[HSE06 hybrid DFT] Cd2GeBr6 in P-31m: computed least direct gap = 3.87 eV, computed band gap with spin-orbit coupling = 3.27 eV
[r2SCAN meta-GGA] BaY3F11 in P-1: computed least direct gap = 8.01 eV
[HSE06 hybrid DFT] CaBi2PtO6 in R3: computed least direct gap = 2.82 eV, computed band gap with spin-orbit coupling = 2.49 eV, computed least direct gap with spin-orbit coupling = 2.55 eV
[HSE06 hybrid DFT] C12H10B2N2O2 in P21/c: computed least direct gap = 4.09 eV, computed band gap with spin-orbit coupling = 4.09 eV
[HSE06 hybrid DFT] K3ZnF6 in P-1: computed least direct gap = 1.35 eV
[HSE06 hybrid DFT] CaMg2MnSe4 in I4/mmm: computed least direct gap = 2.63 eV
[HSE06 hybrid DFT] RbAgCrO4 in P31c: computed least direct gap = 3.57 eV, computed band gap with spin-orbit coupling = 3.46 eV, computed least direct gap with spin-orbit coupling = 3.46 eV
[HSE06 hybrid DFT] Cs2RbGaBi2 in Ibam: computed least direct gap = 0.70 eV, computed band gap with spin-orbit coupling = 0.20 eV, computed least direct gap with spin-orbit coupling = 0.24 eV